First-principles data

Fr8Hg2AsP3 (#6) was studied in r²SCAN, where its energy of mixing from Fr4HgP2 and Fr4HgAs2 in the R-3m structure equals 0.433 meV/atom.